First-principles data

Q: What does PBEsol on r2SCAN geometries give for the (111) ISF in cubic Ag (#225) (εzz = −3% (z ∥ plane normal), enthalpy at the corresponding fixed σzz) (remark: not checked against measurements)?
A: The planar fault energy is 35.6 mJ/m².

Q: What does rev-vdW-DF2 give for Ni(CH3NC(CH2)NCH3)(Me-amd) adsorbed on Si-terminated NiSi2(111) (Me-amd: N,N'-dimethylacetamidinate)?
A: The shortest Ni-Si distance (adsorbate Ni, surface Si) is 2.32 Å, the shortest nickel-nickel bond from adsorbate to surface is 2.55 Å, the shortest C-Si distance (adsorbate C, surface Si) is 2.00 Å, the shortest N-Si distance (adsorbate N, surface Si) is 1.80 Å, the r_max(C–C), adsorbate-internal bonds is 1.51 Å and the longest intra-adsorbate Ni-N bond length is 2.06 Å.